Calculated properties

compound & space group & system & functional & remark & most favorable charge state for all EF from VBM to CBM [e] \\
\hline
Si & - & (H_{i} + N_{Si}) complex & HSE06 & shallow levels aren't counted & 0 \\
diamond-cubic Ge & Fd-3m & In on Ge's site next to Sn on Ge's site & HSE06 & shallow levels aren't counted & -1 \\